Task: estimate the r²SCAN+rVV10 result for Si₂H₆/TiN(100), clean surface (undissociated, 0.86 molecules/nm²).
Answer: shortest bond from adsorbate H to surface Ti 1.95 Å, shortest bond from adsorbate Si to surface N 1.75 Å, largest Si-H bond length change upon adsorption 0.182 Å and largest Δd(Si-Si) on adsorption 0.003 Å

Task: estimate the rev-vdW-DF2//r²SCAN+rVV10 result for the reaction H(g) + NH2* → NH* + H2(g) (abstraction by a radical) at a surface Si atom on 4H-SiC (112̄0) surface with the remaining sites H-covered (with an H-terminated C neighbour, 1.07 nm² supercell) (remark: r2SCAN+rVV10 missed its lab check on barriers).
Answer: activation energy from the adsorbed state 0.36 eV, apparent barrier referenced to separated reactants 0.24 eV, reverse activation energy from the adsorbed products 0.26 eV and effective energy barrier including the desorption step (largest climb from any state to any later state) 0.36 eV

Task: estimate the LAK on r²SCAN geometries result for an In atom (bonded to 5 O and 1 H; to 6 O without the defect; 1.95 Å from the defect) at interstitial H (charge -1; as H on metal; nearest metals Ga at 1.7 Å, In at 2.0 Å, Ga at 3.1 Å, Ga at 3.2 Å and Ga at 3.2 Å) in indium gallium oxide (amorphous, 1 In per 5 Ga) (remark: such values missed their lab check, which had only other elements; a learned potential made the glass; usually not the lowest form at this charge; includes a lasting rearrangement of the glass).
Answer: nuclear quadrupole interaction constant C_Q(¹¹⁵In) -269 MHz

Q: What does r²SCAN-D4/SMD//B3LYP-D4 give for Si–Si bond cleavage by HF in water at the (100)-like SiH(OH)-Si edge site of the H-terminated Si10 cage cluster (3 added explicit waters, c(etchant) = 1 mol/L, along the associative path) (remark: this method missed its lab check; the change with temperature is unreliable)?
A: The base-10 logarithm of the per-bond Eyring rate in s⁻¹ at 80 °C and an etchant concentration of 1 mol L⁻¹ is 1.2.

Task: estimate the r²SCAN result for the tetragonal P42/nmc phase of HfO₂ with 12.5% of its cations replaced by Ce atoms clustered on adjacent sites (Hf₂₈Ce₄O₆₄ cell at its equilibrium lattice parameters) (remark: not checked against measurements; the tetragonal cell is distorted, and is tetragonal only on average; the cell is held, and may deform if free).
Answer: mean electronic dielectric constant 4.98

Q: What does PBE0-D3(BJ)//ωB97X-D3(BJ) give for the Cl-loss channel forming Ir(CO)₂⁻ in DEA to gaseous IrCl(CO)₂ (remark: not checked against measurements)?
A: The thermodynamic energy threshold E_thr at 0 K is 1.96 eV.

Task: estimate the RPBE-D3//r²SCAN+rVV10 result for Pt(MeCp)Me3 adsorbed on amorphous HfO2 with 6.7 OH per nm² (undissociated, 0.84 molecules/nm²) (remark: not checked against measurements; one small patch, and a learned potential made the glass).
Answer: adsorption energy E_ads (negative = exothermic) -1.11 eV

Q: What does PBE0-D3(BJ) give for gaseous ZnHPh?
A: The d(Zn-H), centre to ligand is 1.522 Å, the d(Zn-C), centre to ligand is 1.920 Å, the IAO atomic charge at the Zn centre is 1.10 e and the Bader charge of the central Zn atom is 0.79 e.

Q: What does r²SCAN give for Ta_Mo at the (110) stacking fault in MoSi₂ (I4/mmm, #139) (displacement vector 1/4[11̄1]) (remark: not checked against measurements)?
A: The ΔE_seg (site adjacent to the fault plane, nearest position, negative = segregation favored) is 0.014 eV and the segregation energy at the lowest-energy site near the fault (negative = bound) is -0.065 eV.

Task: estimate the harmonic transition-state theory on rev-vdW-DF2 result for on Ir(211), the step BHOC(CH₃)(CHC(CH₃)(O))(a) → acac(a) + BH(a) (acac: acetylacetonate) (remark: this method missed its lab check on barriers).
Answer: lg(k_fwd/s⁻¹) at 200 °C 4.3, lg(k_fwd/s⁻¹) at 300 °C 5.8, lg(k_fwd/s⁻¹) at 400 °C 6.8 and log10 of the reverse rate coefficient in s⁻¹ per surface site at 300 °C, for unit coverages of the reacting species 1.6

Task: estimate the HSE06 result for a Si vacancy near the interface of SiO2 on Si(001) under 1.5% biaxial compression (d = 7.7 Å into Si from interface 1, 4 bonded Si neighbours) (remark: one site in one model; one charge is only metastable; this method missed its lab check).
Answer: (+2/+1) charge transition level above the Si VBM -0.31 eV, E_C − E_t (+2/+1, Si) 1.25 eV, trap energy E_T − E_V for the +2/+1 transition, with respect to the a-SiO₂ valence band 3.22 eV, separation between the amorphous SiO₂ conduction-band edge and the +2/+1 trap level, E_C − E_t 4.26 eV, (+1/0) charge transition level above the Si VBM -0.04 eV and E_C − E_t (+1/0, Si) 0.98 eV

Task: estimate the B2GP-PLYP-D3(BJ)//ωB97X-D3(BJ) result for the gas-phase ion-pair formation e⁻ + C2F6 → CF3⁺ + CF3⁻ + e⁻ (parent molecule: hexafluoroethane) (remark: not checked against measurements).
Answer: thermodynamic energy threshold E_thr at 0 K 11.41 eV

Task: estimate the PBEsol on HSE06 geometries result for interstitial H (charge -1; 0.9 Å into the amorphous SiO2 from the Si/SiO2 interface at the channel's upper face; nearest its centre are H at 0.0 Å, Si at 1.5 Å and O at 2.3 Å) in a stack of HfO₂/SiO₂/(001) Si heterostructure (remark: atoms' shifts narrowly missed their lab check; one small model of the interface).
Answer: defect-induced Si 2p BE shift in the initial-state approximation (one atom, 4.1 Å from the defect center) -0.48 eV and defect-induced Si 2p BE shift in the initial-state approximation (one atom, 4.2 Å from the defect center) -0.39 eV

Q: What does r²SCAN with semicore states give for an O atom (bonded to 2 In and 1 Ga at 1.85 to 2.17 Å) in indium gallium oxide (amorphous, 3 In per 1 Ga) (defect-free quenched configuration #1) (remark: such values missed their lab check; a learned potential made the glass)?
A: The C_Q (e²qQ/h) of ¹⁷O is 4.28 MHz.

Task: estimate the LAK on r²SCAN geometries result for a Zn atom (bonded to 4 O; 3.18 Å from the defect) at interstitial H (charge -1; as H on metal; nearest metals Zn at 1.7 Å, Zn at 1.7 Å, Zn at 2.9 Å, In at 2.9 Å and Zn at 3.1 Å) in indium zinc oxide (amorphous, 1 In per 3 Zn) (remark: such values missed their lab check; a learned potential made the glass; usually not the lowest form at this charge).
Answer: C_Q (e²qQ/h) of ⁶⁷Zn 36.6 MHz

Task: estimate the scalar-relativistic CCSD(T) result for an isolated system of one neutral carbon atom and one neutral fluorine atom (lowest state found, impact parameter b = 0, vs. E_cm) (remark: not checked against measurements).
Answer: turning-point distance for a collision energy of 1 eV 0.935 Å, turning-point distance for a collision energy of 3 eV 0.904 Å, turning-point distance for a collision energy of 10 eV 0.830 Å, turning-point distance for a collision energy of 30 eV 0.716 Å, turning-point distance for a collision energy of 100 eV 0.558 Å and turning-point distance for a collision energy of 300 eV 0.4011 Å